Computed values

[r2SCAN+rVV10] PtHfTeSe6 in P1: ΔHf = -0.65 eV atom⁻¹
[r2SCAN] Co2NiB in Pnma: maximum magnetic moment on an individual atom = 1.56 μ_B, saturation magnetization = 1.03 T, abs(P(EF)) = 59 %, min(E_non-FM) − EFM = 15 meV per magnetic atom
[PBEsol] Nb8V10Sn5SbH2(011) slab in Pmmm: specific surface energy = 1.96 J/m²
[r2SCAN+rVV10] La3MoAs5 in P6_3/mcm: ΔHf = -1.23 eV atom⁻¹
[r2SCAN+rVV10] Cu2HgSn2O4 in P-3m1: ΔHf = -0.93 eV atom⁻¹
[r2SCAN+rVV10] ZnGa2SiS6 in Cc: ΔHf = -0.74 eV atom⁻¹
[r2SCAN] ZrTiVMn3 in P4mm: cell volume per atom = 15.9 A^3/atom
[r2SCAN] Sc2Mn3Al2B3 in C2/m: K0 = 102 GPa
[r2SCAN] Ta9Ir2Cu(12-32) slab in P-3c1: WF = 4.08 eV
[r2SCAN+rVV10] Zn3NiTe5 in Pm: volumetric mass density = 6.21 g/cm^3, E_hull (compound itself excluded from the hull) = 44 meV atom⁻¹, crystal binding energy relative to isolated atoms = 2.89 eV atom⁻¹, D(EF) = 0.18 per eV per atom
[r2SCAN] Y2CuTe4(310) slab in Fd-3m: specific surface energy = 0.33 J/m²
[PBEsol] Be2N in P-3m1: magnetic moment = 0.00 μB per atom
[r2SCAN+rVV10] ZnBe2S3 in I-4: volumetric mass density = 3.13 g/cm^3, E_hull (compound itself excluded from the hull) = 19 meV atom⁻¹, crystal binding energy relative to isolated atoms = 4.24 eV atom⁻¹
[PBEsol+DMFT at 600 K with a fixed double counting, paramagnetic] V9Mn12InGa2 in I4/mmm, double counting: fixed, bands: pbesol, kelvin: 600: DMFT bandgap Eg in the PM phase = 0.0 eV, DMFT quasiparticle mass enhancement m*/mb = 2.19, DMFT Sommerfeld coefficient per mole of formula units = 224.2 mJ/(mol K²), largest long-lived local moment along one axis in paramagnetic DMFT = 1.04 μ_B, largest unscreened (instantaneous) local moment along one axis within DMFT = 2.31 μ_B
[r2SCAN+U] Mg5Ni2O8 in Immm: cell volume per atom = 9.6 A^3/atom
[r2SCAN+rVV10] Au2Sc2SnS4 in Pm: ΔHf = -1.19 eV atom⁻¹